When B2Al5P7 (R3m, rhombohedral) is calculated with hybrid DFT (HSE06), the volumetric mass density is 2.472 g/cc, the average distance from each atom to its closest neighbor is 2.194 Å, the a-axis length is 3.677 Å, the c lattice constant is 64.25 Å and the average nearest-neighbor distance at the 4-coordinate B site is 2.148 Å.

When CrCo2Ir2ZnGa2 (P4mm) is calculated with DFT (r2SCAN), the volumetric mass density is 12.48 g/cc, the average distance from each atom to its closest neighbor is 2.504 Å, the a-axis length is 4.168 Å, the c lattice constant is 5.814 Å and the average nearest-neighbor distance at the 14-coordinate Cr site is 2.705 Å.

We ran DFT (r2SCAN) on Ag4Ir5 (I4/mmm) and found that its volumetric mass density is 16.57 g/cc, its average distance from each atom to its closest neighbor is 2.713 Å, its a-axis length is 2.752 Å, its c lattice constant is 36.86 Å and its average distance from the Ir site to its first coordination shell is 2.874 Å.

We ran r²SCAN+rVV10 on SnHfMoSe6 (P3m1, trigonal) and found that its volumetric mass density is 6.681 g/cc, its average distance from each atom to its closest neighbor is 2.639 Å, its a-axis length is 3.667 Å, its c lattice constant is 18.51 Å and its average nearest-neighbor distance at the 6-coordinate Hf site is 2.651 Å.

We ran DFT (PBEsol) on La2FeScSe6 (Fm-3m, cubic) and found that its volumetric mass density is 6.210 g/cc, its average distance from each atom to its closest neighbor is 2.560 Å, its a-axis length is 9.697 Å and its average nearest-neighbor distance at the 6-coordinate Sc site is 2.534 Å.

We ran DFT (PBEsol) on FePt6Ni (P4/mmm, tetragonal) and found that its volumetric mass density is 18.90 g/cc, its average distance from each atom to its closest neighbor is 2.709 Å, its a-axis length is 3.840 Å, its c lattice constant is 7.655 Å and its average nearest-neighbor distance at the 12-coordinate Ni site is 2.715 Å.

When Cd5Mg3Se6Te2 (R3m, rhombohedral) is calculated with DFT (r2SCAN), the volumetric mass density is 4.808 g/cc, the average distance from each atom to its closest neighbor is 2.653 Å, the a-axis length is 4.366 Å, the c lattice constant is 85.60 Å and the average nearest-neighbor distance at the 4-coordinate Mg site is 2.633 Å.

When cubic KTaO3 ((110)-plane biaxial strain: +1%) is calculated with hybrid DFT (HSE06), the volumetric mass density is 6.925 g/cc, the average distance from each atom to its closest neighbor is 2.162 Å, the minimum first-shell distance around Ta is 1.998 Å, the maximum first-shell bond length around tantalum is 2.014 Å and the ε⊥ (normal to the (110) plane) is -0.644 %. When unstrained KTaO3 (cubic perovskite, Pm-3m) is measured, the density is 7.012 g/cm³.

When Ba2IrO6 (Fm-3m, cubic) ((110)-plane biaxial strain: +1.5%) is calculated with DFT (r2SCAN), the volumetric mass density is 6.743 g/cc, the average distance from each atom to its closest neighbor is 2.086 Å, the maximum first-shell bond length around oxygen is 1.871 Å and the ε⊥ (normal to the (110) plane) is -1.334 %.

We ran r²SCAN+D3(BJ) on Hf4Ni4BiSb3 (P21/m, monoclinic) and found that its volumetric mass density is 10.15 g/cc, its average distance from each atom to its closest neighbor is 2.561 Å, its a-axis length is 8.085 Å, its lattice constant b is 6.311 Å, its c lattice constant is 10.57 Å and its lattice angle β of the conventional cell is 112.4 deg.

We ran r²SCAN+D3(BJ) on C18H4Cl4P4S4 (P-1, triclinic) and found that its volumetric mass density is 1.978 g/cc, its average distance from each atom to its closest neighbor is 1.441 Å, its a-axis length is 6.925 Å, its lattice constant b is 8.552 Å, its c lattice constant is 9.704 Å and its average nearest-neighbor distance at the 2-coordinate P site is 1.816 Å.

When Zn2In2GaGe (P-1, triclinic) (ordered, space group P-1, 33% unlike pairs) is calculated with DFT (r2SCAN), the volumetric mass density is 6.996 g/cc, the average distance from each atom to its closest neighbor is 2.678 Å, the a-axis length is 5.394 Å, the lattice constant b is 6.359 Å and the c lattice constant is 7.635 Å.